Within PET-OMAD-S (machine-learned potential), the (010) surface of RbAu2PSe4 (I222) (4.0 Å film) is found to have a specific surface energy of 0.11 J m⁻². Within optB88-vdW, Zr7CN6 (C2/m) is found to have a mean density of states in a window of roughly ±0.4 eV centred on EF of 0.319 states/eV per atom.